{"compound": "isolated neutral Y–Hg diatomic system", "system": "lowest electronic state found, head-on collision, by centre-of-mass energy", "method": "scalar-relativistic ωB97M-V", "remark": "not checked against measurements", "minimum interatomic separation R_min in a collision at 1 eV [angstrom]": 2.450, "minimum interatomic separation R_min in a collision at 3 eV [angstrom]": 2.188, "minimum interatomic separation R_min in a collision at 10 eV [angstrom]": 1.851, "minimum interatomic separation R_min in a collision at 30 eV [angstrom]": 1.541, "minimum interatomic separation R_min in a collision at 100 eV [angstrom]": 1.229, "minimum interatomic separation R_min in a collision at 300 eV [angstrom]": 0.974}
{"compound": "*RuCl2(CO)3 + *Zn → *RuCl(CO)3 + *ZnCl on Ru(0001)", "method": "r²SCAN+rVV10//rev-vdW-DF2", "remark": "the same calculation in rev-vdW-DF2 missed its lab check; only an estimate, as no saddle converged", "transition-state energy relative to the separately adsorbed reactants [eV]": 0.41}